Calculations on a (001)-oriented film of platinum pernitride (PtN2) (thickness ~12 Å, Sb replacing the outermost N atoms) with TM (remark: doubtful: so small a gap may close between the k-points) yield a theoretical bandgap of 0.03 eV.